Calculated properties

LAK on r2SCAN geometries gives a Ga atom (bonded to 5 O; 3.95 Å from the defect) at an O vacancy holding one H (charge +1; as H on metal; the missing O was bonded to 1 In and 2 Ga; nearest metals Ga at 1.8 Å, Ga at 2.2 Å, In at 3.3 Å, In at 3.4 Å and Ga at 3.5 Å) in a-In–Ga–Zn–O with cation ratio In:Ga:Zn = 1:2:1 (remark: such values missed their lab check; a learned potential made the glass) a nuclear quadrupole coupling constant C_Q of ⁷¹Ga of 17.6 MHz.
r2SCAN on HSE06 geometries gives the point defect Pd_{Ga} in gallium(III) arsenide (charge -1, spin 1, about C3v symmetry, nucleus: As with 4 Ga at 2.45 to 2.47 Å, 6.18 Å from the atom with the most spin, mean of 6 alike) (remark: the ground state is unsure; sensitive to the k-mesh; rough, as it's sensitive to the k-mesh) a ⁷⁵As NQCC of -7.76 MHz.
r2SCAN gives a nearest-neighbor V_{C}–O_{C} pair in 4H-silicon carbide (C h site and C k site, spin polarization 0 μB at q=0, 1 μB at q=-1, metastable atomic arrangement at q=0) (remark: such energies were too low in their lab check) an optical ionization energy (vertical) for electron detrapping from charge -1 of 0.47 eV and a vertical emission energy for radiative capture of a hole by the defect in charge state -1 of 2.14 eV.
binary-encounter-Bethe (BEB) theory on G0W0 levels//ωB97X-D3(BJ) predicts that gaseous Zn(OH)(iPr-amd) (name: (N,N'-diisopropylacetamidinato)(hydroxo)zinc) (remark: not checked against measurements) has a Maxwellian EII rate coefficient at kT_e = 2 eV of 7.9e-16 m³/s, a Maxwellian EII rate coefficient at kT_e = 3 eV of 5.9e-15 m³/s, a Maxwellian EII rate coefficient at kT_e = 5 eV of 3.8e-14 m³/s and a Maxwellian EII rate coefficient at kT_e = 10 eV of 2e-13 m³/s.
r2SCAN ΔSCF on r2SCAN+rVV10 geometries gives an Al atom (bonded to C and 2 Cl, and to N of the surface) of intact adsorbed AlMeCl2 on clean (100) surface of TiN (areal coverage of 0.86 per square nanometer) (remark: its lab check passed, but had no case like this; its calibration, in a metal, may not carry over) an Al 2p3/2 core-level binding energy relative to EF (calibrated against one experimental peak) of 74.75 eV.
harmonic transition-state theory on r2SCAN+rVV10//rev-vdW-DF2 gives CH3CH(CH3)CH3* → CH3CH(CH2)CH3* + H* on Al/Ru-terminated RuAl(110) (remark: the same calculation in rev-vdW-DF2 missed its lab check on barriers; the slab's lower magnetic state isn't used) a log10 of the forward rate coefficient in s⁻¹ at 200 °C of 7.0, a log10 of the forward rate coefficient in s⁻¹ at 300 °C of 8.0, a log10 of the forward rate coefficient in s⁻¹ at 400 °C of 8.7, a log10 of the reverse rate constant in s⁻¹ at 300 °C, per site at unit coverages of 4.4 and a log10 of the reaction probability per gas-surface collision at 300 °C of -2.0.
CCSD(T)//ωB97X-D3(BJ) gives the gas-phase dissociative ionization e⁻ + Ta(NtBu)Br → Ta(NtBu)⁺ + Br + 2 e⁻ (remark: not checked against measurements; a ground state's spin is unsure) a thermochemical threshold at 0 K of 10.73 eV.
LAK ΔSCF on r2SCAN geometries predicts that an O atom (of a hydroxyl; neighbours Ga at 1.98 Å (which has 5 O), Ga at 2.01 Å (5 O); H at 0.970 Å; 0.97 Å from the defect) at interstitial H (charge -1; as a hydroxyl; nearest metals Ga at 2.4 Å, Ga at 2.5 Å, Ga at 2.8 Å, Ga at 3.0 Å and Ga at 3.0 Å) in amorphous Ga2O3 (remark: a learned potential made the glass; metals trap two of the electrons; includes a lasting rearrangement of the glass; without the cell's charged background, about 0.2 eV higher per unit of positive charge) has an O 1s BE shift vs. mean O BE of the defect-free film of 0.62 eV.
r2SCAN gives a nearest-neighbor La_{Al}–F_{O} pair in alpha-aluminum oxide (space group No. 167) (charge state +1) an O Bader charge (one atom, 2.2 Å from the defect center) of -1.58 e, a mean QTAIM charge q(O) of 3 atoms 2.3 Å from the centre of the defect of -1.60 e, an Al Bader charge (one atom, 2.3 Å from the defect center) of 2.51 e, an Al Bader charge (one atom, 2.5 Å from the defect center) of 2.51 e, an O Bader charge (one atom, 2.6 Å from the defect center) of -1.67 e and an Al Bader charge (one atom, 2.9 Å from the defect center) of 2.51 e.
HSE06 (relaxed in HSE06) + transition-state theory with r2SCAN prefactors gives interstitial hydrogen in amorphous tin zinc oxide (Sn:Zn = 1:1) (155-atom cell, configuration 1) (remark: a learned potential made the glass; the activation energy is too high, to judge by measurements on In-Ga-Zn oxides) a log₁₀ Dq (cm² s⁻¹), q = +1, at 100 °C of -19.7, a log₁₀ Dq (cm² s⁻¹), q = +1, at 200 °C of -15.7, a log₁₀ Dq (cm² s⁻¹), q = +1, at 300 °C of -13.1 and a log₁₀ Dq (cm² s⁻¹), q = +1, at 400 °C of -11.2.
rev-vdW-DF2 gives the elementary step N2H4* → NH2NH* + H* on PF3-covered Ru(0001) with 2.9 preadsorbed PF3 per nm² (surface cell area 1.02 nm²) (remark: this method missed its lab check on clean surfaces' barriers; any barrier to entering the layer is left out) a transition-state energy relative to the gas-phase reactant of -1.03 eV.
r2SCAN on HSE06 geometries predicts that Al on Si's site next to interstitial Li in α-quartz SiO2 (space group P3221) (charge +1, spin 1/2, about C1 symmetry) (remark: HSE06, which gave the structure, may spread the hole too far) has a net spin magnetization summed over all Al sites of -0.01 electrons, a net spin magnetization summed over all Li sites of 0.00 electrons, a net spin magnetization summed over all O sites of 1.03 electrons and a net spin magnetization summed over all Si sites of -0.02 electrons.
ωB97M-V/SMD//B3LYP-D4 gives aqueous-phase Si–Br bond breaking by F⁻ attack on a Si(SiH3)3–Br cluster representing silicon after halogen etching (associative pathway, 3 additional explicit waters, etchant concentration 1 mol/L) (remark: this method missed its lab check; rough, as its top isn't a saddle) an electronic part (gas phase) of the Gibbs activation barrier at 25 °C of -68.5 kJ/mol, an implicit solvation contribution to the free energy barrier at 25 °C of 41.9 kJ/mol, a zero-point vibrational energy (ZPVE) contribution to the Gibbs energy of activation at 25 °C of 6.9 kJ/mol, a thermal enthalpy component of the free energy barrier at 25 °C of 0.2 kJ/mol and a contribution of the entropy of activation to ΔG‡ at 25 °C (−TΔS‡) of 55.1 kJ/mol.
ωB97M-V/SMD//B3LYP-D4 gives the aqueous cleavage of the Ge-O bond of GeF3-OSi(OH)3 (a cluster model of a silicate of Ge) by F⁻ (3 further explicit waters, etchant at 1 mol/L, associative path) (remark: this method missed its lab check) a ΔEel(separated reactants → TS4, Ge–O scission) of -142.4 kJ/mol and a relative electronic energy of the product complex (separated reactants set to zero) of -169.7 kJ/mol.
PBEsol predicts that the band of the C-C stretch of CH bonded to two C and Hf (mixed with the rock of CH3 bonded to N; the lower in wavenumber of 2 such; one mode per cell) at the reacting site after the step HfCp(NMe2)3 → Hf(C5H5)(NMe2)2* + NMe2* on p(2×2) asymmetric-dimer phase of bare Si(100) (cell area 1.2 nm²) (remark: the product may have lower forms) has an avg. bond length (stretching bonds) of 1.420 angstrom.
HSE06 on r2SCAN geometries predicts that an O atom (bonded to 2 Ga and 1 Zn; 2.92 Å from the defect) at interstitial H (charge -1; as a hydroxyl; nearest metals Ga at 2.4 Å, Ga at 2.5 Å, Ga at 2.5 Å, Ga at 2.6 Å and Zn at 2.6 Å) in amorphous Ga-Zn oxide (Ga:Zn = 5:1) (remark: such values missed their lab check; a learned potential made the glass; metals trap two of the electrons; includes a lasting rearrangement of the glass) has a ¹⁷O C_Q of 5.13 MHz.
r2SCAN gives interstitial H near the interface of ZrO2/SiO2 on Si(001) (1.3 Å into the amorphous SiO2 from interface 1, the upper (001) face of Si against SiO2, bonded to 1 O at charge +1, bonded to 1 Si at charge -1) (remark: one site in one model; its rebonding leaves an atom further out short of a bond; the same calculation in HSE06 missed its lab check) a (+1/0) charge transition level above the Si VBM of 0.17 eV.
HSE06 predicts that a nearest-neighbor Sc_{Hf}–F_{O} pair in m-hafnia (charge +1, spin 1/2, on the O site with 3 Hf at a mean 2.08 Å, about C1 symmetry, nucleus: O with 3 Hf at 2.04 to 2.15 Å, 2.71 Å from the atom with the most spin) has an isotropic hyperfine parameter a for ¹⁷O of -8.30 MHz, an anisotropic ¹⁷O hyperfine coupling constant b (A∥ = a + 2b) of -9.10 MHz, an e²qQ/h for ¹⁷O of 0.84 MHz, an asymmetry of the EFG tensor of 0.74, a ∫(ρ↑ − ρ↓) dV over the atom's Voronoi cell of 0.052 electrons and a s-orbital spin population in the atom's PAW sphere of 0.001 electrons.
TASK on r2SCAN geometries predicts that crystalline Si3Ge (P-4m2) with 3.8×10²⁰ cm⁻³ of Tl impurities at 1.04% Si-site occupancy (ordered alloy, periodic neutral dopants, site beside 2 Si and 2 Ge, undoped r2SCAN lattice, site symmetry mm2, no SOC) (remark: not checked against measurements; another form is close in energy, and other methods may prefer it) has a doping shift ΔEv of the lowest-energy component of the split VB edge of -0.480 eV, a spectral weight (SW) of the lowest of the levels split from the top of the valence band of 7 %, a doping-induced shift of the second-lowest sublevel of the split valence band edge of -0.370 eV, a spectral weight in the next-to-lowest level arising from valence band edge splitting of 13 %, a doping-induced energy shift of the 3rd-lowest sublevel of the split valence band edge of 0.130 eV and a spectral weight of the third-lowest split valence-band-edge level of 42 %.
r2SCAN+rVV10 gives a free-standing (111) film of 6 cation layers cut from polar orthorhombic (Pca21) ZrO2 (polar axis c, with 1 × (OH⁻ added on the positive face and H⁺ added on the negative face), doped with 2 Y for Zr and 1 O vacancy per 46 Å² cell, dopants in the outermost cation layer at the polarization's negative face) (remark: this method missed its lab check; includes a lasting rearrangement of the host) an energy of segregation from the film centre (negative if exothermic) of -0.662 eV per Y.
HSE06 on r2SCAN geometries gives an O atom (bonded to 4 Zn at 1.96 to 2.05 Å) (the higher in coupling of 2 such) in amorphous gallium zinc oxide with an atomic Ga:Zn ratio of 1:5 (quenched, defect-free, sample ID 6) (remark: such values missed their lab check; a learned potential made the glass) a ¹⁷O C_Q of -2.07 MHz.
harmonic transition-state theory on r2SCAN+rVV10//rev-vdW-DF2 predicts that the reaction Ir(EtCp)* + O* → Ir(cyclo[C(CH2CH2)CHCHCHCH])* + OH* on Ir(100) (remark: the same calculation in rev-vdW-DF2 missed its lab check on barriers; an adsorbate's ring lies on the surface, and has nearly left its metal) has a log10 of the reverse rate constant in s⁻¹ at 300 °C, per site at unit coverages of -1.2.
HSE06 gives the point defect Ir_{Ga} in gallium(III) nitride (charge 0, spin 1, about Cs symmetry, nucleus: N with 3 Ga at 1.92 to 1.93 Å and 1 Ir at 2.13 Å, 2.13 Å from the atom with the most spin) a ¹⁴N Fermi contact hyperfine constant of 17.0 MHz, an axial part b of the ¹⁴N hyperfine interaction (A∥ = a_iso + 2b) of 3.30 MHz, a ¹⁴N nuclear quadrupole coupling constant of 0.29 MHz, an asymmetry of the EFG tensor of 0.73, a ∫(ρ↑ − ρ↓) dV over the atom's Voronoi cell of 0.194 electrons and a s-orbital spin population in the atom's PAW sphere of 0.013 electrons.
rev-vdW-DF2 gives the decomposition (CH3)2NNH2* → N(CH3)2* + NH2* at 2.3 (Cp) nm⁻² precoverage on Mo(110) (surface cell area 1.75 nm²) (remark: this method missed its lab check on clean surfaces' barriers) an ETS − EIS, with the adsorbed reactant as initial state of 0.18 eV.